Within r2SCAN with HSE06 band edges, a CaRu electrode on amorphous Al2O3 (remark: a learned potential made the glass; doubtful) is found to have a hole barrier of 5.08 eV.

an Os3Al electrode on amorphous ZrO2 was studied in r2SCAN with HSE06 band edges (remark: a learned potential made the glass; doubtful), where its hole barrier equals 3.72 eV.

Within r2SCAN with hybrid band edges, the 4H-SiC/amorphous Ba2Ta2O7 interface (remark: a learned potential made the glass) is found to have a hole barrier of 2.68 eV.

Within r2SCAN with hybrid band edges, the 4H-SiC/amorphous LaScO3 interface (remark: a learned potential made the glass) is found to have a hole barrier of 2.29 eV.